Calculated properties

Crystal; Symmetry; Case; Functional; Bi surface-atom displacement along the outward normal, referenced to the slab center [Å]
Ca11Bi10; I4/mmm; (110)-oriented surface, terminated by a half-occupied layer of Bi over 2 Bi and Ca4Bi2; r2SCAN+rVV10; 0.10